We ran optB86b-vdW on r2SCAN geometries on Ni in solid solution in TiC [Fm-3m, no. 225] (chemical potentials bounded by the elemental phases or spontaneous vacancy formation, competing compounds not considered) (remark: the same calculation in r2SCAN missed its lab check) and found that its equilibrium activation energy of diffusion by C vacancies, from its most stable site (Ti-rich) is 2.18 eV and its equilibrium activation energy of diffusion by C vacancies, from its most stable site (C-rich) is 3.63 eV.
When dissolved Au in TaC [Fm-3m] (rich limits set by the pure elements or spontaneous vacancies, ignoring other compounds) is calculated with r2SCAN (remark: this method missed its lab check), the equilibrium activation energy of diffusion by C vacancies, from its most stable site (Ta-rich) is 3.43 eV and the equilibrium activation energy of diffusion by C vacancies, from its most stable site (C-rich) is 4.22 eV.